DFT results

uncovered (0001) face of ruthenium, C atom (in CO; bonded to O, and to 3 Ru of the surface) of reacted tricarbonyl(1,3-cyclohexadiene)ruthenium (split into C8H8O2Ru (on Ru) and CO (on Ru)), adsorption density 0.99 nm⁻² by r2SCAN ΔSCF on r2SCAN+rVV10 geometries (remark: not checked against measurements; other products may be lower) => core-level C 1s binding-energy shift (relative to C bonded to O and Ru in gaseous Ru(chd)(CO)3, after adding the adsorbate-free surface's work function) -2.96 eV, initial-state part of the C 1s shift (relative to C bonded to O and Ru in gaseous Ru(chd)(CO)3, after adding the adsorbate-free surface's work function) 0.06 eV, final-state (screening) part of the C 1s shift (relative to C bonded to O and Ru in gaseous Ru(chd)(CO)3, after adding the adsorbate-free surface's work function) -3.02 eV
α-cristobalite SiO2(101) slab with single (Q3) silanols at a coverage of 4.9 nm⁻², C atom (in a molecule with no bond to the surface; bonded to 3 H and C; one of 3 alike) of intact adsorbed (3-aminopropyl)triethoxysilane, adsorption density 0.61 nm⁻² by PBEsol ΔSCF on r2SCAN+rVV10 geometries (remark: not checked against measurements) => core-level C 1s binding-energy shift (relative to C bonded to 3 H and C in gaseous APTES) -0.13 eV
amorphous Al2O3 with 7.2 F atoms/nm², C atom (bonded to O and Co; C-O 1.18 Å, C-Co 1.67 Å) of intact adsorbed CoCp(CO)2, adsorption density 0.90 nm⁻² by HSE06 ΔSCF on r2SCAN+rVV10 geometries (remark: not checked against measurements; one small patch, and a learned potential made the glass; the surface is metastable, as it has a lower form; a bond of the surface opens) => core-level C 1s binding-energy shift (relative to C bonded to O and Co in gaseous CoCp(CO)2) 0.59 eV
non-crystalline HfO2 carrying 6.7 OH per nm² of surface, C atom (in C11H24HfN3; bonded to 3 H and N; one of 6 alike) of reacted HfCp(NMe2)3 (split into C9H17HfN2 (on O) and C2H7N (with H from the slab, with no bond to the surface)), adsorption density 0.84 nm⁻² by HSE06 ΔSCF on r2SCAN+rVV10 geometries (remark: not checked against measurements; one small patch, and a learned potential made the glass; other products may be lower) => XPS C 1s chemical shift referenced to C bonded to 3 H and one N in gaseous tris(dimethylamido)cyclopentadienylhafnium -1.38 eV